DFT results

1. Fe<sub>2</sub>Co<sub>3</sub>Ni<sub>3</sub> intermetallic [P4mm]: EAM (force field) volume per atom 11.2 Å3/atom
2. nickel gallium germanide Ni<sub>2</sub>Ga<sub>3</sub>Ge [Fd-3m]: DFT (PBE) unit cell dimension a 11.24 Å
3. ZrVSe<sub>2</sub>Te<sub>2</sub>, 2D sheet: DFT (PBEsol) (remark: doubtful) density of electronic states g(E) within roughly 0.2 eV on either side of the Fermi level 0.561 states/eV per atom
4. CdZn2O3 [I-4m2], +1.5% biaxial strain in the (001) plane, other dimensions held: DFT (PBEsol) strain energy per atom 4.370 meV per atom, ⟨σ<sub>∥</sub>⟩ (tension positive) 3.716 GPa
5. bismuth vanadium telluride BiVTe<sub>4</sub> [C2/m]: DFT (PBE) net magnetic moment μ 0.22 μB/atom
6. barium tin titanium oxide Ba<sub>2</sub>SnTiO<sub>6</sub> [P4/mmm], (110)-plane biaxial strain: -1%: rigid-ion Morse (force field) strain energy per atom 2.806 meV per atom, ⟨σ<sub>∥</sub>⟩ (tension positive) -3.397 GPa
7. LiSbS<sub>2</sub> [C2/c], under uniaxial strain of +1.6% in the [010] direction, other dimensions fixed: DFT (PBEsol) (remark: doubtful) minimum distance from Sb to its nearest neighbors 2.553 Å, largest Sb–ligand distance in the first coordination shell 2.870 Å
8. Zr3N4 [Fd-3m]: DFT (PBEsol) lowest ω<sub>opt</sub>(Γ) (< 0 if imaginary) 79.60 cm⁻¹, linear birefringence (e-ray index minus o-ray index) 0.000